Calculated properties

amorphous InGaZnO4 (cooled at 3 K/ps), O atom (neighbours Ga at 1.86 Å (which has 4 O), Ga at 1.98 Å (5 O), In at 2.23 Å (5 O), In at 2.26 Å (5 O); 2.31 Å from the defect) at an O vacancy holding one H (charge +1; as H on metal; the missing O was bonded to 3 In; nearest metals In at 1.9 Å, In at 2.2 Å, In at 2.3 Å, Ga at 2.9 Å and Ga at 3.5 Å) by LAK on r²SCAN geometries (remark: such values missed their lab check; a learned potential made the glass) => nuclear quadrupole coupling constant C_Q of ¹⁷O -1.74 MHz, η (EFG) 0.44